DFT results

compound  space group  system  method  remark  work function [eV]
Ag9Cu (110)  P4/m, #83  9.0 Å thick film  BEEF-vdW  doubtful: the cell, or its vacuum, may be too small for this result  4.4
CoCuAl (100)  P21/m, #11  11.5 Å thick film  r2SCAN+rVV10  doubtful: the cells may be in different spin or electronic states, so their differences needn't come from the stated change  4.4
MoReS3Se  P2/m  sheet, 4 layers  DFT-LDA  -  4.5
Si2Te3  -  neutral tellurium on the silicon site (4-fold site) in a sheet, cell size N_atoms = 30  HSE  doubtful  4.5
Sr2Ir  -  (110)-oriented film, thickness ≈ 8 Å, Co substituted for the outermost Ir  PBEsol+SOC  -  2.8
Y4CS3 (100)  I4/mmm, #139  8.1 Å thick film  r²SCAN  -  2.3
ZrV4Ru5  P4/mmm  (110) surface, 6.3 Å film  r2SCAN+D3(BJ)  -  4.6
Au3Al2 (100)  Pnma, #62  6.0 Å thick film  HSE  -  4.4
Ca2Pd2Au3 (001)  C2/m, #12  12.8 Å thick film  HISS  -  4.3
TaPt (110)  Pmma, #51  8.7 Å thick film  r²SCAN  -  4.5
TiPd7  I4/mmm  (100) surface, 7.7 Å film  GGA-PBEsol  -  4.9
RuCo3 (11-20)  P-6m2, #187  3.8 Å thick film  optPBE-vdW  -  4.6
ScTi3 (001)  Pmmn, #59  15.7 Å thick film  HISS  -  3.4
MgAuIn  -  (110)-oriented film, thickness ≈ 9 Å, Hg substituted for the outermost Au  vdW-DF3-opt1  -  4.3
Pd3Se  Cmcm  (110) surface, 13.6 Å film  GGA-PBEsol  -  5.0
LaYGa2Al2 (11-20)  P-3m1, #164  8.6 Å thick film  HSE  -  4.0
Mg3ScNi4 (110)  P4/mmm, #123  6.5 Å thick film  r2SCAN+rVV10  -  4.1
TaPd2Cu (110)  P4/mmm, #123  4.0 Å thick film  r2SCAN+SOC  -  4.5
CaMgGe  Pnma  (100) surface, 7.4 Å film  optB86b-vdW  -  2.5
TaWMo (100)  I4mm, #107  12.7 Å thick film  r²SCAN  -  4.2
PtAg5  P-62m  (10-10) surface, 17.0 Å film  HSE  -  4.0
Co2Pt3Cu (110)  P4/mmm, #123  7.6 Å thick film  EV93  -  4.4
Hf5CoZn4 (110)  P4/mmm, #123  4.6 Å thick film  HSE  -  4.2
ScO (11-20)  R-3m, #166  9.8 Å thick film  WC  -  2.0